DFT results

Crystal, Case, Theory, Remark, Length of the Cl–Ti bond [Å], Chlorine–germanium bond distance to the surface [Å], Perpendicular height above the outermost heavy atom of the adsorbate-free substrate [Å]
clean Ge(100)-p(2×2) with buckled dimers, "Cl atom (in Cl3Ti; bonded to Ti, and to Ge of the surface) of the adsorbed product of the step TiCl4 → TiCl3* + Cl*, coverage 0.78 per nm²", r2SCAN+rVV10, the product may have lower forms, 2.36, 2.45, 1.5